- Sc₄IrCo₂ intermetallic in R-3m, point defect v_{Co}⁰, 28 atoms per supercell, pure elements as reference: MACE-MPA-0 (machine-learned potential) ΔEf 0.98 eV
- Zr4CO in P2/m, neutral Zr vacancy (next to 1 C and 2 O), 24-atom cell, from the pure elements: PET-OMAD-S (machine-learned potential) ΔEf 2.83 eV